Simulation summary

Compound & Symmetry & System & Method & Remark & Result \\
\hline
gaseous PbBr⁻ & - & triplet, anion of: lead monobromide & B2GP-PLYP-D3(BJ)//ωB97X-D3(BJ) & the singlet is spin-contaminated, so the true gap is probably about twice this & electronic energy of the singlet relative to the triplet 0.23 eV \\
bare Ru(0001) surface & - & reaction [C4H7O]* + Ru(tmm)(CO)3 → [C4H7O]Ru(tmm)(CO)2* + CO (Ru(tmm)(CO)3 = tricarbonyl(trimethylenemethane)ruthenium) at a full inhibitor layer of butanal (bound by butanal → C4H7O* + ½ H2; 3.8 per nm²), 1.57 nm² cell, gas at 10 Pa & transition-state theory on optB88-vdW//r2SCAN+rVV10 & not checked against measurements; from a constrained structure, not a true saddle; with estimated vibrations & log10 of the net rate per site in s⁻¹, ignoring competing reactions (150 °C) -23.6; log10 of the net rate per site in s⁻¹, ignoring competing reactions (250 °C) -19.3; log10 of the net rate per site in s⁻¹, ignoring competing reactions (350 °C) -16.4 \\
pristine RuAl(110) & - & surface Ru atom (bonded to 6 Al and 4 Ru, and to 2 Cl and Mo of the adsorbate; 0.4 Å above the adsorbate-free surface's top heavy atom) beside intact adsorbed MoOCl4, coverage 1.00 per nm² & r2SCAN+rVV10 & at best metastable, as a reacted form is lower & shortest bond length Ru-Al 2.59 Å; longest bond length Ru-Al 2.84 Å; shortest bond length Ru-Ru 2.91 Å; longest bond length Ru-Ru 3.25 Å; bond length Ru-Cl (to the adsorbate) 2.49 Å; bond length Ru-Mo (to the adsorbate) 2.78 Å \\
one Y atom on free-standing monolayer 1H-WS2 with one W vacancy & - & - & RPBE on r2SCAN+rVV10 geometries & not checked against measurements; leaving the opening costs more & barrier to pass through the sheet from its deepest site 3.38 eV \\
Ge & Fd-3m, cubic & in shear on (111) along [-1-12], other stresses relaxed & r²SCAN & - & volume change (at 21% shear strain) 0.6 % \\
ZrAl3 & I4/mmm, tetragonal & off-center substitutional F at the Al site, the 4e Al site, D023 structure & RPBE & not checked against measurements & formation energy relative to that of F's most stable site (extreme Al-rich limit, where a native defect costs no energy) 2.22 eV; formation energy relative to that of F's most stable site (extreme Zr-rich limit, where a native defect costs no energy) 0.09 eV; formation energy relative to that of F's most stable site (chemical potentials midway between their two extremes) 0.58 eV \\
otherwise hydrogen-covered (0001) face of 4H-SiC with bilayer steps & - & reaction C2H5* → H* + C2H4(g) (β-hydride elimination; the group's β H atom goes to the C atom that bore the alkyl) at two neighbouring atoms of a step's edge (C-C2H5 and C-H), 2.62 nm² cell & r2SCAN+rVV10 & - & H-C distance at the transition state (a bond that the reaction forms) 2.20 Å; C-H distance at the transition state (a bond that the reaction breaks) 1.30 Å; C-C distance at the transition state (a bond that the reaction breaks, shorter of two) 2.56 Å; C-C distance at the transition state (a bond that the reaction breaks, longer of two) 3.41 Å; lower bound on the transition state's imaginary frequency 1154 cm-1 \\
Si–O bond cleavage in Si(OH)3-OGe(OH)3 (a cluster model of SiGe oxide) by HF in aqueous solution & - & 3 further explicit waters, etchant at 1 mol/L, associative path & LC-ωPBE-D3(BJ)/SMD//B3LYP-D4 & this method missed its lab check; the change with temperature is unreliable & log10 of the Eyring rate per bond in s⁻¹ (80 °C, 1 mol/L of etchant) 3.6 \\
phosphosilicate glass with one P to eight Si (modelled as Si32P4O74) & - & reaction P=O + NH3 → P(NH2)-OH of one molecule with one P=O bond, at one 1.45 Å bond picked as typical, with the attacked P bonded to 4 O, and the double bond's O to 1 P & r2SCAN+rVV10 & the glass is a bond-switching model & calculated gap of the cell at Γ (before the molecule comes) 5.77 eV; calculated gap of the cell at Γ (with the molecule beside it, before it reacts) 4.80 eV; calculated gap of the cell at Γ (at the transition state) 4.80 eV; calculated gap of the cell at Γ (in the product) 5.80 eV \\
TiSi2 & Fddd, orthorhombic & cleavage along the (111) plane, C54 structure, axes b < a < c, cut between atomic planes 0.28 Å apart, with Si outermost on both sides & r²SCAN & - & density of broken bonds 57.7 per nm²; longitudinal elastic stiffness along the plane's normal 308 GPa \\
low-density amorphous structure of InGaZnO4 at 5.24 grams per cubic centimetre & - & O atom (bonded to 2 In and 1 Zn; 3.99 Å from the defect) at an O vacancy holding two H (charge 0; as two H on metals; the missing O was bonded to 2 Ga and 1 Zn; nearest metals Ga at 1.7 Å, Ga at 1.9 Å, Zn at 3.4 Å, In at 3.9 Å and Ga at 4.1 Å) & LAK on r2SCAN geometries & such values missed their lab check; a learned potential made the glass & quadrupole coupling C_Q of ¹⁷O 4.88 MHz \\
HfZrO4 & Pc & Ti on Hf's site, polar orthorhombic phase, Hf and Zr in alternate (001) planes, charge -1, spin 1/2, about C1 symmetry, nucleus: Zr with 7 O at 2.05 to 2.25 Å, 3.42 Å from the atom with the most spin & HSE06 & not checked against measurements & quadrupole coupling eQVzz/h of ⁹¹Zr -15.8 MHz; field-gradient asymmetry η 0.83 \\
alpha-quartz GeO2 & P3121 & vacancy of Ge, in its lowest form at each charge & HSE06 & depends on the cell's size; not checked against measurements & relaxation volume (charge 0) -7.6 Å³; slope of the formation energy with tensile biaxial strain in the (001) plane (charge 0) -98 meV/%; slope of the formation energy with tensile strain under uniaxial stress along [100] (charge 0, minimum over orientations) -82 meV/%; slope of the formation energy with tensile strain under uniaxial stress along [100] (charge 0, maximum over orientations) 25 meV/% \\
Sn(NMe2)4 adsorbed on Si(100)-(2×1), with one OH and one H on each dimer, and every OH on the same side of the row & - & coverage 0.85 per nm², reacted: split into SnC6H19N3 (with H from the surface, on Si) and C2H6N (on Si), 1 Sn-N bond opened & rev-vdW-DF2//r2SCAN+rVV10 & not checked against measurements; other products may be lower & reactive adsorption energy from the gas (negative if exothermic) -1.45 eV \\
non-crystalline Al2O3 carrying 7.2 OH per nm² of surface & - & C atom (bonded to 3 C) of intact adsorbed benzaldehyde, coverage 0.90 per nm² & HSE06 ΔSCF on r2SCAN+rVV10 geometries & not checked against measurements; one small patch, and a learned potential made the glass; the surface is metastable, as it has a lower form; less sure, as electrons probably drifted into a level that the hole pulls down & core-level C 1s binding-energy shift (relative to C bonded to 3 C in gaseous benzaldehyde) 0.17 eV \\
Cp adsorbed on Rh(111) & - & - & rev-vdW-DF2 & - & net Bader charge on the adsorbate -0.12 e; work function change on adsorption (one adsorbate per 1.01 nm²) -0.87 eV; highest harmonic wavenumber of the adsorbate 3094 cm-1 \\
amorphous ternary oxide containing indium and gallium in a mole ratio of 2 to 1 & - & Ga atom (bonded to 5 O; 3.75 Å from the defect) at an O vacancy holding one H (charge -1; as H on metal; the missing O was bonded to 2 In and 1 Ga; nearest metals In at 1.4 Å, In at 1.9 Å, Ga at 2.2 Å, In at 3.4 Å and In at 3.4 Å) & LAK on r2SCAN geometries & such values missed their lab check; a learned potential made the glass; metals trap two of the electrons, and in HSE06 such forms are almost never as stable as charge +1 & quadrupole coupling C_Q of ⁷¹Ga 27.3 MHz \\
MoP & P-6m2 & Co migration by the vacancy mechanism, on P's site, paired with a vacancy of P & PBEsol on r2SCAN geometries & not checked against measurements & solute-vacancy binding energy (positive if they attract) -0.03 eV \\
polar Pca2₁ phase of HfO2 with 6.25 cat.% Ti & - & (001) film at +1% biaxial strain, one quasi-random Hf30Ti2O64 cell, single domain, axis 1 the long one and 3 along the polarization as counted from fluorite & PBEsol & not checked against measurements & piezoelectric constant e33 -2.01 C/m²; piezoelectric constant e31 -3.13 C/m²; piezoelectric constant e32 -2.07 C/m²; piezoelectric constant e15 -0.61 C/m²; piezoelectric constant e24 0.52 C/m² \\
wurtzite AlN & P63mc & Si on N's site, charge +1, spin 1, about Cs symmetry, nucleus: N with 4 Al at 1.86 to 1.89 Å, 3.05 Å from the atom with the most spin & r2SCAN on HSE06 geometries & in a test radical the isotropic part was over 25% off the all-electron value & isotropic ¹⁴N hyperfine coupling a 4.77 MHz; axial ¹⁴N hyperfine coupling b (A∥ = a + 2b) 1.48 MHz \\
non-crystalline HfO2 with 6.7 surface OH per nm² & - & reaction O-H* + AlCl3 → O-AlCl2* + HCl (first ligand exchange), 1.19 nm² cell & r2SCAN+rVV10 & this method missed its lab check on barriers; a higher saddle may lie on the way; one patch of a glass that a learned potential made & transition-state energy (relative to the separated reactants) -1.88 eV; reverse barrier (from an intermediate) 0.55 eV \\
gaseous CF3OH & - & name: trifluoromethanol & PBE0-D3(BJ)//ωB97X-D3(BJ) & - & vertical ionization energy 13.52 eV; adiabatic ionization energy 12.72 eV \\
amorphous ternary oxide containing gallium and zinc in a mole ratio of 1 to 1 & - & O atom (bonded to 2 Ga and 1 Zn; 3.05 Å from the defect) at an O vacancy (charge +2; the missing O was bonded to 1 Ga and 3 Zn; nearest metals Zn at 2.0 Å, Zn at 2.3 Å, Zn at 2.5 Å, Ga at 3.2 Å and Ga at 3.2 Å) & HSE06 on r2SCAN geometries & such values missed their lab check; a learned potential made the glass; includes a lasting rearrangement of the glass & quadrupole coupling C_Q of ¹⁷O 5.37 MHz \\
Hf(NMe2)4 adsorbed on bare In0.5Ga0.5As(110) & - & coverage 0.51 per nm², intact & r2SCAN+rVV10 & the alloy is an ordered stand-in & shortest bond from adsorbate Hf to surface As 2.86 Å; shortest bond from adsorbate N to surface In 2.35 Å; shortest bond from adsorbate N to surface Ga 2.06 Å; largest change in Hf-N bond length on adsorption 0.168 Å; largest change in C-N bond length on adsorption 0.024 Å \\
single gas-phase pair of neutral Cl and Zr atoms & - & lowest electronic state found, relative to the separate atoms & scalar-relativistic PBE0 & not checked against measurements & interaction energy (1.2 Å apart) 51.84 eV; interaction energy (1.3 Å apart) 33.45 eV; interaction energy (1.4 Å apart) 20.56 eV; interaction energy (1.5 Å apart) 11.83 eV; interaction energy (1.6 Å apart) 5.864 eV; interaction energy (1.8 Å apart) -0.909 eV \\
reaction Mo((CH3)3CN)2(N(CH3)2)2* → Mo(CH3C(CH2)(CH3)N)((CH3)3CN)(N(CH3)2)2* + H* on Mo(110) precovered with 2.3 (CH3)3CN per nm² & - & 1.75 nm² cell & RPBE//rev-vdW-DF2 & - & energy of the transition state relative to the gas-phase reactant 4.75 eV; energy of the transition state less that on the clean surface, both relative to the gas 4.24 eV \\
gas-phase dissociative ionization e⁻ + GeCl3(acac) → GeCl2(acac)⁺ + Cl + 2 e⁻ & - & acac: acetylacetonato & PBE0-D3(BJ)//ωB97X-D3(BJ) & not checked against measurements & thermochemical threshold energy at 0 K 9.33 eV \\
CCCC surface species on a NbSi2(10-12) slab with silicon termination & - & - & rev-vdW-DF2 & - & net Bader charge on the adsorbate -4.37 e; work function change on adsorption (one adsorbate per 1.53 nm²) -0.01 eV; highest harmonic wavenumber of the adsorbate 1166 cm-1 \\
an O vacancy in amorphous In-Ga oxide (In:Ga = 1:2) & - & mean over sites, Fermi level at the conduction band minimum, against ½O2 & DD-PBE0 & a learned potential made the glass; not checked against measurements & formation energy (charge +2) 4.72 eV \\
single gas-phase pair of neutral Ga and Os atoms & - & lowest electronic state found, positive if the Os end is positive & scalar-relativistic r2SCAN & - & dipole moment (0.35 Å apart) 4.40 D; dipole moment (0.4 Å apart) -2.13 D; dipole moment (0.45 Å apart) -1.48 D; dipole moment (0.5 Å apart) -0.06 D; dipole moment (0.6 Å apart) 2.18 D; dipole moment (0.7 Å apart) 1.73 D \\
conversion of adsorbed NH3 and adsorbed fluorine into adsorbed NH2 and adsorbed HF on Ni/Si-terminated NiSi(111) & - & - & r2SCAN+rVV10//rev-vdW-DF2 & not checked against measurements & reaction energy (each species adsorbed separately) 1.88 eV \\
GaSb & F-43m & Sb on Ga's site at the antiphase boundary on (110), charge 0 & PBEsol on rescaled r2SCAN geometries (VASP) & not checked against measurements; the reference site may not be converged & segregation energy (on the site nearest the fault plane, negative if bound) -0.157 eV \\